cubic RuAl (ruthenium aluminide) (#221), vanadium atom occupying a Ru lattice site
functional: PBEsol on r²SCAN geometries
remark: not checked against measurements
dissolution energy of V with elemental bulk V and Ru as reference states: 0.80 eV

orthorhombic TiSi (titanium monosilicide) (#62), Al atom occupying a Si lattice site
functional: RPBE on r²SCAN geometries
remark: not checked against measurements
dissolution energy of Al with elemental bulk Al and Si as reference states: 0.83 eV

RhSi (Pnma), interstitial Mn
functional: RPBE on r²SCAN geometries
remark: not checked against measurements
solution energy of Mn relative to bulk Mn: 2.48 eV

single interstitial Ni atom in a-ZrSiO₄, charge +1, Fermi level at mid-gap, mean over cells' lowest sites
functional: HSE06 on r²SCAN geometries
remark: not checked against measurements; a learned potential made the glass
dissolution energy with respect to a free Ni atom: -3.54 eV

added Ga atom in a-SiCN:H (H content 21 at.%), charge +2, Fermi level at mid-gap, mean over cells' lowest sites
functional: r²SCAN
remark: not checked against measurements; the glass is a bond-switching model; the guest binds to a flaw of the glass in some cells; the glass settled further in some cells
solution energy relative to bulk Ga: 1.83 eV
dissolution energy with respect to a free Ga atom: -1.01 eV

OsAl (Pm-3m), Re on Al's site
functional: optB86b-vdW on r²SCAN geometries
remark: not checked against measurements
dissolution energy of Re with elemental bulk Re and Al as reference states: 1.01 eV

Os (P63/mmc), Pd on Os's site
functional: RPBE on r²SCAN geometries
remark: not checked against measurements
solution energy of Pd relative to bulk Pd: 0.98 eV

single interstitial Ir atom in a-Ta₃₆Si₁₄N₅₀, relaxed from the largest voids, mean over sites
functional: r²SCAN
remark: not checked against measurements; a learned potential made the glass; the glass settled further at some sites; an estimate, as the glass settled further at some sites
solution energy relative to bulk Ir: 0.51 eV

hexagonal Ti₅Si₃ (pentatitanium trisilicide) (#193), interstitial B atom, most stable site, B next to 6 Ti, B taken from B2H6 with release of H2
functional: r²SCAN
remark: not checked against measurements
E_sol (no ZPE): -0.94 eV
solution energy E_sol including zero-point energy: -1.28 eV

cubic Mo₃Si (trimolybdenum silicide) (#223), Zn atom occupying a Si lattice site
functional: optB86b-vdW on r²SCAN geometries
remark: not checked against measurements
dissolution energy of Zn with elemental bulk Zn and Si as reference states: 1.07 eV

cubic ScAl (#221), Bi atom occupying a Sc lattice site
functional: PBEsol on r²SCAN geometries
remark: not checked against measurements; may not be converged with the cell's size
dissolution energy of Bi with elemental bulk Bi and Sc as reference states: 2.15 eV

hexagonal V₂AlC (vanadium aluminum carbide) (#194), Rh atom occupying an Al lattice site
functional: r²SCAN
remark: not checked against measurements
dissolution energy of Rh with elemental bulk Rh and Al as reference states: 0.19 eV

cubic Ni₃Si (trinickel silicide) (#221), K atom occupying a Si lattice site
functional: PBEsol on r²SCAN geometries
remark: not checked against measurements
dissolution energy of K with elemental bulk K and Si as reference states: 7.01 eV

Fe dissolved interstitially in low-k organosilicate glass (SiCOH) with two CH3 groups for every three Si, charge 0, mean over cells' lowest sites
functional: r²SCAN
remark: not checked against measurements; the glass is a bond-switching model
solution energy relative to bulk Fe: 3.38 eV
dissolution energy with respect to a free Fe atom: -1.25 eV

single interstitial Hf atom in a-Ir₄₅Ta₅₅, relaxed from the largest voids, mean over sites
functional: PBEsol on r²SCAN geometries
remark: not checked against measurements; a learned potential made the glass
solution energy relative to bulk Hf: 0.20 eV
insertion energy at the transition state of the easiest hop, with respect to bulk Hf: 1.56 eV

hexagonal MoP (molybdenum phosphide) (#187), Zr atom occupying a Mo lattice site, rich limits set by the pure elements or spontaneous vacancies, ignoring other compounds
functional: PBEsol on r²SCAN geometries
remark: not checked against measurements
solution energy of Zr under Mo-rich conditions, relative to bulk Zr: -0.66 eV
solution energy of Zr under P-rich conditions, relative to bulk Zr: -2.18 eV

tetragonal Ti₂CN (#141), Re atom occupying a Ti lattice site, an ordered alloy
functional: PBEsol on r²SCAN geometries
remark: not checked against measurements
dissolution energy of Re with elemental bulk Re and Ti as reference states: 3.38 eV

hexagonal Pd₂Si (palladium silicide) (#189), Re atom occupying a Si lattice site, the lowest of the inequivalent sites, rich limits set by the pure elements or spontaneous vacancies, ignoring other compounds
functional: RPBE on r²SCAN geometries
remark: not checked against measurements
solution energy of Re under Pd-rich conditions, relative to bulk Re: 2.07 eV
solution energy of Re under Si-rich conditions, relative to bulk Re: 4.06 eV

tetragonal NbAl₃ (niobium trialuminide) (#139), Mg atom occupying an Al lattice site, the lowest of the inequivalent sites
functional: PBEsol on r²SCAN geometries
remark: not checked against measurements
dissolution energy of Mg with elemental bulk Mg and Al as reference states: 0.87 eV

Au (Fm-3m), Sb on Au's site
functional: PBEsol on r²SCAN geometries
remark: not checked against measurements
solution energy of Sb relative to bulk Sb: 0.14 eV

single interstitial Pt atom in a-Ni₆₀Nb₄₀, relaxed from the largest voids, mean over sites
functional: PBEsol on r²SCAN geometries
remark: not checked against measurements; a learned potential made the glass
solution energy relative to bulk Pt: -0.48 eV
insertion energy at the transition state of the easiest hop, with respect to bulk Pt: 1.05 eV

added Co atom in a-SiCN:H (H content 21 at.%), charge 0, mean over cells' lowest sites
functional: r²SCAN+rVV10 on r²SCAN geometries
remark: not checked against measurements; the glass is a bond-switching model; the guest binds to a flaw of the glass in some cells; the glass settled further in some cells
solution energy relative to bulk Co: 0.79 eV
dissolution energy with respect to a free Co atom: -4.11 eV

additional Be atom in organosilicate glass (SiCOH) with a 25% fraction of CH₂ bridging groups, charge +1, Fermi level at mid-gap, mean over cells' lowest sites
functional: HSE06 on r²SCAN geometries
remark: not checked against measurements; the glass is a bond-switching model
dissolution energy with respect to a free Be atom: -1.72 eV

cubic RuTi (#221), Y atom occupying a Ti lattice site
functional: PBEsol on r²SCAN geometries
remark: not checked against measurements
dissolution energy of Y with elemental bulk Y and Ti as reference states: 1.84 eV